Computed values

HfSi2O6 (C222) was studied in HSE06, where its computed E_gap equals 6.66 eV.